With r2SCAN+rVV10//rev-vdW-DF2, we obtain for the reaction Co(iPr-dad)2(g) + Al(CH3CH(CH2)CH3)3(g) → CoAl(s) + 8 CH3CCH(g) + 4 HCN(g) + 23/2 H2(g) (iPr-dad: 1,4-diisopropyl-1,4-diazabutadiene) (remark: this method missed its lab check, putting depositions too far uphill) an electronic reaction energy of 29.12 eV, a reaction free energy with each gas at 1 bar (200 °C) of 10.35 eV, a reaction free energy with each gas at 1 bar (300 °C) of 7.16 eV and a reaction free energy with each gas at 1 bar (400 °C) of 3.94 eV.
With r2SCAN+rVV10//rev-vdW-DF2, we obtain for the reaction Mo(C6H6)(CO)3(g) + 3/2 O2(g) → Mo(s) + C6H6(g) + 3 CO2(g) (remark: this method missed its lab check, putting depositions too far uphill) an electronic reaction energy of -7.23 eV, a reaction free energy with each gas at 1 bar (200 °C) of -7.94 eV, a reaction free energy with each gas at 1 bar (300 °C) of -8.10 eV and a reaction free energy with each gas at 1 bar (400 °C) of -8.25 eV.
With optB88-vdW//rev-vdW-DF2, we obtain for the reaction RuCp2(g) → Ru(s) + 5 C2H2(g) (remark: this method missed its lab check, putting depositions too far uphill) an electronic reaction energy of 10.17 eV, a reaction free energy with each gas at 1 bar (200 °C) of 6.35 eV, a reaction free energy with each gas at 1 bar (300 °C) of 5.64 eV and a reaction free energy with each gas at 1 bar (400 °C) of 4.92 eV.
With rev-vdW-DF2, we obtain for the reaction Co(Me-amd)2(g) → Co(s) + 2 CH3CN(g) + 2 HCN(g) + H2(g) + 2 CH4(g) (Me-amd: N,N'-dimethylacetamidinate) (remark: this method missed its lab check, putting depositions too far uphill) an electronic reaction energy of 2.59 eV, a reaction free energy with each gas at 1 bar (200 °C) of -2.09 eV, a reaction free energy with each gas at 1 bar (300 °C) of -2.93 eV and a reaction free energy with each gas at 1 bar (400 °C) of -3.76 eV.
With optB88-vdW//rev-vdW-DF2, we obtain for the deposition of TiSi(s) from TiCl4(g) and 3 SiH3N(CH3)2(g), releasing 3 HN(CH3)2(g), 2 SiCl2(g) and 3 H2(g) (remark: this method missed its lab check, putting depositions too far uphill) an electronic reaction energy of 3.88 eV, a reaction free energy with each gas at 1 bar (200 °C) of 1.47 eV, a reaction free energy with each gas at 1 bar (300 °C) of 0.97 eV and a reaction free energy with each gas at 1 bar (400 °C) of 0.47 eV.
Calculations on the reaction Co(tmeda)Cl2(g) + 8 SiH2Cl2(g) → CoSi2(s) + tmeda(g) + 6 SiHCl3(g) + 5 H2(g) (tmeda: tetramethylethylenediamine) with rev-vdW-DF2 (remark: this method missed its lab check, putting depositions too far uphill) yield an electronic reaction energy of -2.99 eV, a reaction free energy with each gas at 1 bar (200 °C) of -4.40 eV, a reaction free energy with each gas at 1 bar (300 °C) of -4.63 eV and a reaction free energy with each gas at 1 bar (400 °C) of -4.88 eV.
With r2SCAN+rVV10//rev-vdW-DF2, we obtain for the reaction TiF4(g) + 4/3 Si3H8(g) → TiSi2(s) + 2 SiF2(g) + 16/3 H2(g) (remark: this method missed its lab check, putting depositions too far uphill) an electronic reaction energy of 1.95 eV, a reaction free energy with each gas at 1 bar (200 °C) of -0.96 eV, a reaction free energy with each gas at 1 bar (300 °C) of -1.51 eV and a reaction free energy with each gas at 1 bar (400 °C) of -2.05 eV.
Calculations on the reaction 4 [Al(N(CH3)2)3]2(g) + TaI5(g) → Al3Ta(s) + 5 Al(N(CH3)2)2I(g) + 7 HN(CH3)2(g) + 7 CH3NCH2(g) with RPBE//rev-vdW-DF2 (remark: this method missed its lab check, putting depositions too far uphill) yield an electronic reaction energy of 8.74 eV, a reaction free energy with each gas at 1 bar (200 °C) of -4.11 eV, a reaction free energy with each gas at 1 bar (300 °C) of -6.59 eV and a reaction free energy with each gas at 1 bar (400 °C) of -9.04 eV.
With r2SCAN+rVV10//rev-vdW-DF2, we obtain for the reaction Ir(EtCp)(chd)(g) + 13/2 N2H4(g) → Ir(s) + 13 HCN(g) + 15 H2(g) (chd: 1,3-cyclohexadiene) (remark: this method missed its lab check, putting depositions too far uphill) an electronic reaction energy of 17.39 eV, a reaction free energy with each gas at 1 bar (200 °C) of -0.63 eV, a reaction free energy with each gas at 1 bar (300 °C) of -3.52 eV and a reaction free energy with each gas at 1 bar (400 °C) of -6.46 eV.
Calculations on the reaction NbH3Cp2(g) + 2 SiH4(g) → NbSi2(s) + 5 C2H2(g) + 11/2 H2(g) with rev-vdW-DF2 (remark: this method missed its lab check, putting depositions too far uphill) yield an electronic reaction energy of 9.69 eV, a reaction free energy with each gas at 1 bar (200 °C) of 3.93 eV, a reaction free energy with each gas at 1 bar (300 °C) of 2.86 eV and a reaction free energy with each gas at 1 bar (400 °C) of 1.77 eV.
With RPBE//rev-vdW-DF2, we obtain for the reaction MoCl5(g) + Si2Cl6(g) + 11/2 H2(g) → MoSi2(s) + 11 HCl(g) (remark: this method missed its lab check, putting depositions too far uphill) an electronic reaction energy of 3.10 eV, a reaction free energy with each gas at 1 bar (200 °C) of 0.69 eV, a reaction free energy with each gas at 1 bar (300 °C) of 0.19 eV and a reaction free energy with each gas at 1 bar (400 °C) of -0.30 eV.
Calculations on the reaction Co(iPr-dad)2(g) + SiHCl3(g) → CoSi(s) + 2 CH3CN(g) + C2H4(g) + 5 C2H2(g) + 2 H2(g) + 3 HCl(g) + 2 NH3(g) (iPr-dad: 1,4-diisopropyl-1,4-diazabutadiene) with optB88-vdW//rev-vdW-DF2 (remark: this method missed its lab check, putting depositions too far uphill) yield an electronic reaction energy of 16.78 eV, a reaction free energy with each gas at 1 bar (200 °C) of 5.70 eV, a reaction free energy with each gas at 1 bar (300 °C) of 3.70 eV and a reaction free energy with each gas at 1 bar (400 °C) of 1.70 eV.
With RPBE//rev-vdW-DF2, we obtain for the reaction Ni(iPr-dad)2(g) + 2 SiH4(g) → NiSi2(s) + iPr-dad(g) + CH3CHCH2(g) + CH2CCH2(g) + 2 HCN(g) + 6 H2(g) (iPr-dad: 1,4-diisopropyl-1,4-diazabutadiene) (remark: this method missed its lab check, putting depositions too far uphill) an electronic reaction energy of 3.42 eV, a reaction free energy with each gas at 1 bar (200 °C) of -3.16 eV, a reaction free energy with each gas at 1 bar (300 °C) of -4.34 eV and a reaction free energy with each gas at 1 bar (400 °C) of -5.53 eV.
Calculations on the reaction 10/3 RhAl(s) + Rh(Me-amd)(CO)2(g) → 2/3 Al2O3(s) + 2 AlN(s) + 13/3 Rh(s) + 15/4 C(s) + 9/4 CH4(g) (Me-amd: N,N'-dimethylacetamidinate) with rev-vdW-DF2 (remark: this method missed its lab check, putting depositions too far uphill) yield an electronic reaction energy of -8.71 eV, a reaction free energy with each gas at 1 bar (200 °C) of -8.67 eV, a reaction free energy with each gas at 1 bar (300 °C) of -8.63 eV and a reaction free energy with each gas at 1 bar (400 °C) of -8.59 eV.
With RPBE//rev-vdW-DF2, we obtain for the reaction 3 Mo(C6H6)2(g) + SiH3N(CH3)2(g) → Mo3Si(s) + 6 C6H6(g) + CH3NCH2(g) + 2 H2(g) (remark: this method missed its lab check, putting depositions too far uphill) an electronic reaction energy of -5.62 eV, a reaction free energy with each gas at 1 bar (200 °C) of -9.28 eV, a reaction free energy with each gas at 1 bar (300 °C) of -10.00 eV and a reaction free energy with each gas at 1 bar (400 °C) of -10.72 eV.
Calculations on the reaction Ru(C6H6)(chd)(g) + 3 [AlH(CH3)2]2(g) → RuAl6(s) + 2 C6H6(g) + 1/2 H2(g) + 5 CH3(g) + 7 CH4(g) (chd: 1,3-cyclohexadiene) with r2SCAN+rVV10//rev-vdW-DF2 (remark: this method missed its lab check, putting depositions too far uphill) yield an electronic reaction energy of 1.96 eV, a reaction free energy with each gas at 1 bar (200 °C) of -4.36 eV, a reaction free energy with each gas at 1 bar (300 °C) of -5.61 eV and a reaction free energy with each gas at 1 bar (400 °C) of -6.84 eV.
Calculations on the reaction 3 Rh(acac)3(g) + 4 SiH4(g) → Rh3Si4(s) + 9 CH3CCH(g) + 9 CH2CO(g) + 7/2 H2(g) + 9 H2O(g) (acac: acetylacetonate) with r2SCAN+rVV10//rev-vdW-DF2 (remark: this method missed its lab check, putting depositions too far uphill) yield an electronic reaction energy of 24.58 eV, a reaction free energy with each gas at 1 bar (200 °C) of 4.25 eV, a reaction free energy with each gas at 1 bar (300 °C) of 0.36 eV and a reaction free energy with each gas at 1 bar (400 °C) of -3.50 eV.
Calculations on the reaction Ti(CH3CH(CH3)O)4(g) + 27/11 Al(CH3)3(g) → TiAl(s) + 16/11 Al(CH3CH(CH3)O)(CH3)2(g) + 28/11 CH3CHCH2(g) + 7/11 CH3CCH(g) + 28/11 CO(g) + 147/22 H2(g) with r2SCAN+rVV10//rev-vdW-DF2 (remark: this method missed its lab check, putting depositions too far uphill) yield an electronic reaction energy of 12.24 eV, a reaction free energy with each gas at 1 bar (200 °C) of 4.19 eV, a reaction free energy with each gas at 1 bar (300 °C) of 2.83 eV and a reaction free energy with each gas at 1 bar (400 °C) of 1.46 eV.
With rev-vdW-DF2, we obtain for the reaction 6 Al(CH3)3(g) + 1/2 [ScI3]2(g) → Al3Sc(s) + 3 AlI(g) + 18 CH3(g) (remark: this method missed its lab check, putting depositions too far uphill) an electronic reaction energy of 36.74 eV, a reaction free energy with each gas at 1 bar (200 °C) of 25.87 eV, a reaction free energy with each gas at 1 bar (300 °C) of 23.95 eV and a reaction free energy with each gas at 1 bar (400 °C) of 22.04 eV.
Calculations on the reaction 5/2 RuSi(s) + Ru(CO)5(g) → 5/2 SiO2(s) + 7/2 Ru(s) + 5 C(s) with optB88-vdW//rev-vdW-DF2 (remark: this method missed its lab check, putting depositions too far uphill) yield an electronic reaction energy of -12.93 eV, a reaction free energy with each gas at 1 bar (200 °C) of -10.88 eV, a reaction free energy with each gas at 1 bar (300 °C) of -10.49 eV and a reaction free energy with each gas at 1 bar (400 °C) of -10.10 eV.
With RPBE//rev-vdW-DF2, we obtain for the reaction 2 Ni(PF3)4(g) + 1/2 Si2Cl6(g) + 3/2 H2(g) → Ni2Si(s) + 8 PF3(g) + 3 HCl(g) (remark: this method missed its lab check, putting depositions too far uphill) an electronic reaction energy of 3.36 eV, a reaction free energy with each gas at 1 bar (200 °C) of -2.40 eV, a reaction free energy with each gas at 1 bar (300 °C) of -3.49 eV and a reaction free energy with each gas at 1 bar (400 °C) of -4.56 eV.
Calculations on the reaction Cu(acac)2(g) + 8 Al(CH3)2Cl(g) → CuAl2(s) + 2 Al(acac)(CH3)2(g) + 4 Al(CH3)Cl2(g) + 8 CH3(g) (acac: acetylacetonate) with optB88-vdW//rev-vdW-DF2 (remark: this method missed its lab check, putting depositions too far uphill) yield an electronic reaction energy of 9.34 eV, a reaction free energy with each gas at 1 bar (200 °C) of 5.92 eV, a reaction free energy with each gas at 1 bar (300 °C) of 5.34 eV and a reaction free energy with each gas at 1 bar (400 °C) of 4.77 eV.
With RPBE//rev-vdW-DF2, we obtain for the reaction 1/2 [Cu(Me-amd)]2(g) → Cu(s) + CH3CHNCH3(g) + HCN(g) + 1/2 H2(g) (Me-amd: N,N'-dimethylacetamidinate) (remark: this method missed its lab check, putting depositions too far uphill) an electronic reaction energy of 0.99 eV, a reaction free energy with each gas at 1 bar (200 °C) of -0.76 eV, a reaction free energy with each gas at 1 bar (300 °C) of -1.07 eV and a reaction free energy with each gas at 1 bar (400 °C) of -1.38 eV.
With RPBE//rev-vdW-DF2, we obtain for the reaction Rh(C2H4)2(acac)(g) → Rh(s) + 7/2 C2H4(g) + 2 CO(g) + 1/2 H2(g) (acac: acetylacetonate) (remark: this method missed its lab check, putting depositions too far uphill) an electronic reaction energy of 2.65 eV, a reaction free energy with each gas at 1 bar (200 °C) of -1.50 eV, a reaction free energy with each gas at 1 bar (300 °C) of -2.27 eV and a reaction free energy with each gas at 1 bar (400 °C) of -3.03 eV.